First-principles data

According to rev-vdW-DF2, the step from cyclo[CH(O)CHCHCHCH]* and O* (initial state) to cyclo[CCHCH(O)CHCH]* and OH* (final state) on the Ru(10-11) facet has a d(C–H) at the transition state for the bond being cleaved of 1.50 angstrom, a hydrogen-oxygen distance in the activated complex (bond being formed) of 1.19 angstrom, an abs(ν_imag) at the TS, rigid slab of 1481 1/cm, a net Bader charge on the adsorbate in the activated complex of -1.68 e and an E_ZPE(TS) − E_ZPE(IS) of -0.18 eV.

At the PBEsol ΔSCF on r²SCAN+rVV10 geometries level, a C atom (bonded to H and 2 C; one of 5 alike) of intact adsorbed aniline on bare NiAl(110) (coverage 1.08 per nm²) (remark: its lab check passed, but had no case like this) shows a C 1s core-electron binding energy (CEBE) from EF on a scale anchored to one measured line of 284.68 eV.

At the HSE06 on r²SCAN+rVV10 geometries level, antipolar orthorhombic (Pbca) ZrO2 with B on 12.5% of the cation sites and compensating vacancies on 3.12% of the O sites (stress-free, one quasi-random Zr28B4O62 cell) (remark: not checked against measurements) shows a calculated band gap (counting any defect levels) of 5.12 eV.

According to r2SCAN, the Ru_Al defect in AlAs has a QTAIM charge of the Ru atom with the defect in the +1 charge state of 0.18 e and a QTAIM charge of the Ru atom with the defect in the 0 charge state of 0.16 e.

At the r2SCAN level, wurtzite GaN alloyed with Zn and Nb at 16.7% and 8.33% of the cation sites, respectively (fully relaxed, single Ga36Zn8Nb4N48 SQS) (remark: the same calculation in HSE06 missed its lab check) shows a calculated band gap (counting any defect levels) of 1.47 eV.

At the LDA level, wurtzite GaN alloyed with Mg and Hf at 16.7% and 16.7% of the cation sites, respectively (fully relaxed, single Ga32Mg8Hf8N48 SQS) (remark: the same calculation in r2SCAN+rVV10 missed its lab check) shows an electronic dielectric constant in the basal plane of 5.97 and a high-frequency dielectric constant parallel to the c axis of 6.19.

At the TASK on r²SCAN geometries level, SiGe:Bi (F-43m, [Bi] = 1.5×10²¹ cm⁻³, 6.25% of the Ge sublattice) (non-SOC calculation, ordered alloy host at its undoped r2SCAN lattice constants, periodic neutral impurity array) (remark: the same calculation in HSE06 missed its lab check) shows a calculated Eg(charged) − Eg(neutral) for the undoped host with as many extra electrons in jellium of -0.048 eV.

According to optB88-vdW//rev-vdW-DF2, the reaction Ni(CH2CHCH2)(Cp)* → Ni(Cp)* + CH2CHCH2* on Si-terminated NiSi2(111) (remark: the same calculation in rev-vdW-DF2 missed its lab check; DFT didn't follow the whole path) has an ETS − EIS, with the adsorbed reactant as initial state of 0.25 eV and a saddle-point energy with respect to the gaseous reactant of -1.59 eV.

At the a collision-limit estimate on CCSD(T)//PBE0-D3(BJ) level, the gas-phase reaction GaH2Et → GaH2 + Et (remark: not checked against measurements) shows a log10 of an upper bound on the high-pressure rate constant in s⁻¹ at 200 °C of -14.5, a log10 of an upper bound on the high-pressure rate constant in s⁻¹ at 300 °C of -8.7 and a log10 of an upper bound on the high-pressure rate constant in s⁻¹ at 400 °C of -4.7.

At the rev-vdW-DF2 level, the surface reaction NH2NH_ads → NHNH_ads + H_ads on single-crystal Ni(111) (remark: this method missed its lab check) shows an ETS − EIS, with the adsorbed reactant as initial state of 1.26 eV.

According to HSE06 on r²SCAN+rVV10 geometries, antipolar orthorhombic (Pbca) ZrO2 with Ca on 3.12% of the cation sites, compensating vacancies on 1.56% of the O sites and uncompensated vacancies on 1.56% of the O sites (stress-free, one quasi-random Zr31CaO62 cell) (remark: not checked against measurements) has a calculated band gap (counting any defect levels) of 2.31 eV.

According to rev-vdW-DF2, the reaction AlH2(CH3)* → AlH2* + CH3* on Al-terminated θ-CuAl2(001) (remark: this method missed its lab check) has an ETS − EIS, with the adsorbed reactant as initial state of 0.50 eV and a saddle-point energy with respect to the gaseous reactant of -1.39 eV.

At the r2SCAN level, Mo self-diffusion along the coincidence interface of Mo(110) with Ru(0001) (coincidence lattice with 15:16 surface cells, θ = 24.7°, ε(Ru) = 3%, 0.9%) (remark: this method missed its lab check; an idealized interface) shows a Mo vacancy formation energy of 1.98 eV.

At the HSE06 ΔSCF on r²SCAN geometries level, an O atom (neighbours In at 2.03 Å (which has 4 O), In at 2.14 Å (4 O), In at 2.17 Å (6 O); 2.0 Å from the defect) at an O vacancy (charge +2; the missing O was bonded to 4 In; nearest metals In at 2.2 Å, In at 2.2 Å, In at 2.7 Å, In at 3.4 Å and In at 3.7 Å) in amorphous In-Ga-Zn-O (In:Ga:Zn = 4:1:1) (remark: not checked against measurements; a learned potential made the glass; includes a lasting rearrangement of the glass; without the cell's charged background, about 0.2 eV higher per unit of positive charge) shows a ΔEB(O 1s) with respect to the pristine-film O average of 0.24 eV.

At the HSE06 on r²SCAN+rVV10 geometries level, As-substituted 2H-WS2 (P63/mmc, 1.56% of S replaced, N_As = 5.7×10²⁰ cm⁻³) (layered bulk crystal, periodic neutral dopants, pristine r2SCAN+rVV10 cell, no SOC) (remark: not checked against measurements) shows a no. of itinerant holes per dopant atom of 1 and a calculated host bandgap before doping of 1.576 eV.

According to rev-vdW-DF2, the AlH2(Me-amd) fragment at the Al/Ir-terminated IrAl (110) surface (Me-amd: N,N'-dimethylacetamidinate) (remark: a bond is so stretched that an adsorbate may be little more than its pieces) has a nearest-neighbour Al_ads–Ir_surf distance of 2.48 angstrom, a shortest bond from adsorbate Al to surface Al of 2.91 angstrom, a nearest-neighbour H_ads–Ir_surf distance of 1.64 angstrom, a maximum Al-N bond length within the adsorbate of 1.92 angstrom, a maximum C-N bond length within the adsorbate of 1.45 angstrom and a d_Al–C of the adsorbed species of 2.34 angstrom.